H-covered 4H-SiC(11-20), reaction NH3(g) + H* → NH2* + H2(g) (exchange with a surface group; the two bonds swap partners) at a surface Si atom, 1.07 nm² cell
functional: transition-state theory on RPBE//r2SCAN+rVV10
remark: not checked against measurements
log10 reaction rate (s⁻¹ per free site, from the gas, 1 Torr, 1100 °C): -6.4
log10 reaction rate (s⁻¹ per free site, from the gas, 1 Torr, 1350 °C): -4.9
log10 reaction rate (s⁻¹ per free site, from the gas, 1 Torr, 1600 °C): -3.7

In-on-Hf substitutional defect near the amorphous HfO₂/amorphous InGaZn₄O₇ heterointerface, 0.6 Å from interface 2 in a-HfO₂, coordinated by 7 O
functional: TASK
remark: one site in one model; a metastable level in HSE06; involves a charge at which the stack's own anions bond to each other; not converged with the cell's size; the same calculation in HSE06 missed its lab check
Fermi level above the amorphous InGaZn₄O₇ VBM at which charge states +1 and 0 have equal formation energy: 0.60 eV

non-crystalline Ga-Zn oxide of metal composition Ga:Zn = 1:5, Zn atom (bonded to 4 O; 3.86 Å from the defect) at interstitial H (charge -1; as H on metal; nearest metals Zn at 1.6 Å, Ga at 1.7 Å, Ga at 3.1 Å, Zn at 3.2 Å and Zn at 3.4 Å)
functional: r2SCAN meta-GGA
remark: not checked against measurements; a learned potential made the glass; usually not the lowest form at this charge; without the cell's charged background, about 0.2 eV higher per unit of positive charge; with the core hole its sign may differ
initial-state Zn 1s binding energy relative to the average for zinc in the defect-free film: -0.15 eV
Zn 1s binding energy shift without final-state effects, relative to the same atom in the absence of the defect: -0.01 eV

amorphous multicomponent oxide with In, Ga and Zn cations in a mole ratio of 2:3:1, O atom (bonded to 1 In, 1 Ga and 1 Zn; 3.78 Å from the defect) at interstitial H (charge -1; as a hydroxyl; nearest metals Ga at 2.5 Å, In at 2.7 Å, In at 2.8 Å, In at 3.0 Å and Ga at 3.0 Å)
functional: LAK on r2SCAN geometries
remark: such values missed their lab check; a learned potential made the glass; it may ionize in a larger cell; metals trap two of the electrons, and in HSE06 such forms are almost never as stable as charge +1
electric quadrupole coupling constant C_Q of the O-17 nucleus: 5.08 MHz

α-aluminium oxide in R-3c, N-Zr pair (N_O–Zr_Al), charge +1, spin 1/2, about C1 symmetry, nucleus: O with 3 Al at 1.85 to 2.01 Å and 1 Zr at 1.97 Å, 4.07 Å from the atom with the most spin
functional: HSE06 hybrid DFT
¹⁷O A_iso: -4.81 MHz
anisotropic part b of the ¹⁷O hyperfine interaction (A∥ = a_iso + 2b): -3.00 MHz
¹⁷O nuclear quadrupole coupling e²Qq/h: 2.37 MHz
nuclear quadrupole coupling asymmetry η: 0.81
N↑ − N↓ in the atom's Voronoi cell: 0.015 electrons
s contribution to the site's PAW-sphere spin magnetisation: 0.001 electrons

ZrO₂ with the monoclinic P21/c structure and dual cation substitution by Si (6.25%) and Ce (6.25%), unstressed, disorder represented by a single Zr₂₈Si₂Ce₂O₆₄ quasirandom cell
functional: HSE06 on r2SCAN+rVV10 geometries
remark: not checked against measurements; the monoclinic phase is strongly distorted
offset of the highest occupied level from that of the polar Pca2_1 phase, aligned at the anions: -0.14 eV
CBM position referenced to the CBM of the polar Pca21 phase, using anion alignment: -0.06 eV

otherwise hydrogen-covered silicon (111) face, band of the scissor of SiH2 bonded to two Si (one mode per cell) at the reacting site after the step Si2H6(g) → Si2H5* + H* (at two neighbouring top atoms (bare Si and bare Si)), computational cell 1.2 nm² in area
functional: DFT (PBEsol)
remark: not checked against measurements; the product may have lower forms
IR intensity per cell with the field normal to the surface: 4.5 km/mol

amorphous multicomponent oxide with In, Ga and Zn cations in a mole ratio of 1:4:1, In atom (bonded to 6 O at 2.05 to 2.40 Å), pristine, quenched model 5
functional: HSE06 on r2SCAN geometries
remark: such values missed their lab check, which had only other elements; a learned potential made the glass
C_Q(¹¹⁵In): -300 MHz

aqueous conversion of [Hg(C6H5N3)(H2O)5]²⁺ (distorted octahedral, singlet, ligand bound by 1 ring N, protonated at ring N) to [Hg(C6H5N3)(H2O)3]²⁺ (seesaw, singlet, ligand bound by 1 ring N, protonated at ring N), balanced by liquid water; ligand, in any protonation state: benzotriazole
functional: PBE0-D3(BJ)/SMD//B3LYP-D4 with no outer waters
remark: not checked against measurements
standard ΔG at 25 °C: -6.8 kJ/mol

single W adatom on Ir(1 ML, pseudomorphic)/Cu(111)
functional: transition-state theory on r2SCAN+rVV10
remark: not checked against measurements; the search for paths was incomplete; the adatom is metastable, as it's lower once it enters or rearranges the surface; a saddle lies slightly off the traced path; the adatom is partly embedded, or the surface buckles under it; the added element's arrangement is assumed; the prefactor is assumed, and may be tenfold off
surface exchange rate per path for the adatom at 25 °C: 110 s⁻¹
surface exchange rate per path for the adatom at 100 °C: 20000 s⁻¹
surface exchange rate per path for the adatom at 250 °C: 8.1e+06 s⁻¹
surface exchange rate per path for the adatom at 400 °C: 2.4e+08 s⁻¹

conversion of Ta(CH₃O)(NH₂)* + H* to Ta(NH₂)* + CH₃OH* on the N termination of ε-TaN(10-11)
functional: harmonic transition-state theory on r2SCAN+rVV10//rev-vdW-DF2
remark: the same calculation in rev-vdW-DF2 missed its lab check on barriers; the saddle is only one stage's, and another may be higher; DFT didn't follow the whole path
log10(kf/s⁻¹) at 200 °C, per site at unit coverages: -21.4
log10(kf/s⁻¹) at 300 °C, per site at unit coverages: -15.3
log10(kf/s⁻¹) at 400 °C, per site at unit coverages: -11.1
base-10 logarithm of the per-site reverse rate constant in s⁻¹ at 300 °C and unit coverages: 4.0

monoclinic hafnium dioxide in P2₁/c, W-vacancy pair (W_Hf–V_O), charge -2, spin 1, on the O site with 3 Hf at a mean 2.08 Å, about C1 symmetry, nucleus: Hf with 6 O at 2.06 to 2.38 Å and 1 W at 2.75 Å, 2.75 Å from the atom with the most spin
functional: PBEsol on HSE06 geometries
remark: hardly checked against measurements for such a metal; the ground state is unsure; the isotropic part lacks core polarization
¹⁷⁷Hf Fermi contact hyperfine interaction: -16.6 MHz
¹⁷⁷Hf anisotropic hyperfine parameter b (A∥ = a + 2b): -1.02 MHz

bixbyite In2O3 in Ia-3, Zr on In's site next to a vacancy of In, charge -1, spin 1/2, on the In site with 6 O at a mean 2.18 Å and the In site with 6 O at a mean 2.19 Å, about C1 symmetry, nucleus: O with 4 In at 2.14 to 2.27 Å, 2.67 Å from the atom with the most spin
functional: HSE06 hybrid DFT
remark: this charge is never the stable one
¹⁷O principal hyperfine coupling constant (smallest in magnitude): 3.44 MHz
¹⁷O A-tensor eigenvalue of intermediate magnitude: 3.81 MHz
largest-magnitude principal value of the ¹⁷O hyperfine tensor: -18.6 MHz
A_iso^core(¹⁷O): 5.95 MHz

H-containing Si vacancy near the interface of Si₄O₅N₂ on (001) Si, Si side of interface 1, d = 3.4 Å
functional: TASK
remark: one site in one model; shallow levels aren't counted
equilibrium trap charge state with EF at Ev of Si: 0.00 e
q(EF = EC), Si: -1 e

F-for-O substitution in amorphous In-Zn oxide with 1 In to every 5 Zn, site-averaged value
functional: DD-PBE0 + transition-state theory with r2SCAN prefactors
remark: a learned potential made the glass; not checked against measurements; a lower hop is often missed; one hop doesn't show how mobile it is
log10 ν for the lowest-barrier F move to another site, ν in s⁻¹, q = +1, at 100 °C: -9.1
log10 ν for the lowest-barrier F move to another site, ν in s⁻¹, q = +1, at 250 °C: -2.8
log10 ν for the lowest-barrier F move to another site, ν in s⁻¹, q = +1, at 400 °C: 0.7

N-incorporated SiO₂ on 4H-SiC(11-20), N atom (bonded to 3 Si at 1.75 to 1.77 Å; 5.9 Å from the defect's centre; 0.9 Å into the 4H-SiC from the interface) at interstitial H (charge -1; 3.5 Å into the amorphous SiO2 from the interface) in a stack
functional: HSE06 ΔSCF
remark: atoms' shifts narrowly missed their lab check; one small model of the interface
N 1s core-electron binding energy (CEBE) from the 4H-SiC VBM, with one-line calibration to experiment: 395.80 eV

Pt(111) clean surface, reaction Pt(MeCp)Me3 → Pt(MeCp)Me2* + Me* (dissociative adsorption), slab model with a 1.07 nm² lateral cell
functional: r2SCAN+rVV10
remark: crowded by its periodic images; its electronic state is in doubt
ZPE correction to the transition state energy, referenced to the separated reactants: -0.05 eV

substitutional W on the Sc sublattice at the Σ11 (113)[1-10] symmetric tilt boundary in L12 Al₃Sc, 0.9 at/nm² of solute
functional: RPBE
remark: not checked against measurements
segregation energy relative to the equivalent site in bulk Al₃Sc (negative if bound), most stable site: -0.80 eV

α-Ga2O3 (R-3c) with Ge on 6.25% of the Ga sites (2.6×10²¹ cm⁻³), periodic array of neutral dopants, at the undoped r2SCAN lattice, no spin-orbit coupling
functional: r2SCAN meta-GGA
remark: the same calculation in HSE06 missed its lab check
optical effective mass of the undoped host in the rigid-band approximation at the same electron concentration: 0.538 m0
unscreened Drude plasma frequency of the pure host with equivalent rigid-band electron doping: 2.58 eV

antiparallel bilayer of H-WTe2 on GaS in AbbA BaB stacking, stacking listed bottom to top, anions in uppercase, layers strained to a common in-plane lattice constant
functional: rev-vdW-DF2
remark: not checked against measurements
valence band edge Ev relative to the vacuum above the top surface: -4.965 eV
energy of the conduction band bottom with the top-side vacuum level set to zero: -3.940 eV

Ti₂CN in I4₁/amd, interstitial Li atom (Liᵢ), chemically ordered alloy
functional: r2SCAN meta-GGA
Li Bader charge: 0.77 e
Li magnetic moment: 0 Bohr magnetons
relaxation volume ΔV_rel: 8.6 Å^3
shortest lithium-nitrogen distance: 1.81 Å
shortest lithium-carbon distance: 1.92 Å
shortest lithium-titanium distance: 2.05 Å

non-crystalline Ga-Zn oxide of metal composition Ga:Zn = 5:1, O atom (bonded to 3 Ga; 2.68 Å from the defect) at an O vacancy (charge 0; the missing O was bonded to 3 Ga; nearest metals Ga at 1.4 Å, Ga at 1.6 Å, Ga at 2.6 Å, Ga at 3.3 Å and Ga at 3.3 Å)
functional: LAK on r2SCAN geometries
remark: such values missed their lab check; a learned potential made the glass; includes a lasting rearrangement of the glass
electric quadrupole coupling constant C_Q of the O-17 nucleus: 3.97 MHz

anatase titanium(IV) oxide in I4₁/amd, Cr incorporated on the Ti sublattice (Cr_Ti), charge +1, spin 1/2, about Cs symmetry, nucleus: O with 3 Ti at 1.92 to 2.00 Å, 4.1 Å from the atom with the most spin, mean of 2 alike
functional: PBEsol on HSE06 geometries
¹⁷O A_iso: 0.24 MHz
anisotropic part b of the ¹⁷O hyperfine interaction (A∥ = a_iso + 2b): 0.24 MHz
¹⁷O nuclear quadrupole coupling e²Qq/h: -0.87 MHz
N↑ − N↓ in the atom's Voronoi cell: -0.002 electrons

SiH₂Br₂ on a tetragonal MoSi₂(110) surface terminated by both Mo and Si atoms
functional: r2SCAN+rVV10//rev-vdW-DF2
remark: the same calculation in rev-vdW-DF2 missed its lab check on binding energies; some starts fell apart, so it may be short-lived
harmonic-oscillator adsorption free energy at 10 Pa, 400 °C: -0.32 eV